NbLaSrBaO₆ (space group Cm, monoclinic)
functional: r²SCAN
Ba–neighbour distance averaged over the 5 closest atoms: 2.748 angstrom
Sr–neighbour distance averaged over the 5 closest atoms: 2.585 angstrom